First-principles data

Compound; Space group; System; Functional; Remark; Surface formation energy [J/m²]; experimental value
MnCoSi; Pnma; (001) surface, 10.2 Å film; DFT (PBE); doubtful: it includes the strain energy of another functional's geometry; 2.51; -
trigonal Te; P3121; (0001) surface, 5.9 Å film; PET-MAD-S 1.6 (machine-learned potential); -; 0.34; -
HfIn; Pnma; (010) surface, 6.1 Å film; PET-OMat-S (machine-learned potential); -; 1.13; -
Sc₂InN₃(101̄0); #164; 5.6 Å thick; DFT (PBEsol); doubtful: it includes the strain energy of another functional's geometry; 2.82; -
FeCoB₂(0 1 0); #26; 3.9 Å thick; DFT (PBE); -; 2.77; -
PtCu2; C2/m; (100) surface, 7.9 Å film; DFT (PBE); -; 1.75; -
NaLuO₂(0 0 1); #141; 7.5 Å thick; vdW-DF-C09; doubtful: it includes the strain energy of another functional's geometry; 1.12; -
antimony arsenide(112̄0); #160; 8.1 Å thick; DFT-LDA; -; 0.55; -
Ru₂GeSi(1 0 0); #31; 8.9 Å thick; PET-OMAD-S (machine-learned potential); -; 2.11; -
MoPt2-type VPt₂(0 0 1); #71; 8.4 Å thick; DFT (PBEsol); -; 2.63; -
orthorhombic palladium monogermanide(0 0 1); -; 9.3 Å thick; DFT (PBEsol); -; 1.49; -
ZrTiSi2; Pmn21; (100) surface, 7.4 Å film; r2SCAN meta-GGA; doubtful: it includes the strain energy of another functional's geometry; 1.91; -
clausthalite (lead monoselenide); -; (1 1 0) surface, 6.5 Å thick; revPBE; doubtful: it includes the strain energy of another functional's geometry; 0.48; -
Mo2Ga5; P4/mbm; (100) surface, 9.1 Å film; DFT-LDA; doubtful: it includes the strain energy of another functional's geometry; 1.76; -
FeNiB₂(0 1 0); #38; 5.7 Å thick; DFT (PBEsol); -; 3.29; -
VWSi₄(0 1 0); #65; 15.6 Å thick; LDA (VWN); doubtful: it includes the strain energy of another functional's geometry; 2.62; -
FeCoNi(1 0 0); #44; 3.7 Å thick; EAM (force field); -; 2.05; -
TaMoN₂(1 0 0); #44; 4.3 Å thick; MACE-MPA-0 (machine-learned potential); -; 2.30; -
Pb4S2SeTe; R3m; (11-20) surface, 6.6 Å film; DFT (PBE); -; 0.38; -
rocksalt calcium monoselenide(0 0 1); -; 14.7 Å thick; r2SCAN meta-GGA; -; 0.45; -
InPb₄Te₅(1 0 0); #139; 6.8 Å thick; DFT (PBEsol); -; 0.45; -
CdZn₂SSe₂(0 1 0); #8; 4.1 Å thick; DFT (PBE); -; 0.24; -
MoPt2-type VNi₂(0 1 0); -; 3.5 Å thick; MACE-MPA-0 (machine-learned potential); -; 2.62; -
alpha-quartz SiO2; P3221; (0001) surface, 7.3 Å film; DFT (PBEsol); -; 2.37; SiO2 (quartz, P3121): mean surface energy 0.78 J/m² (powder)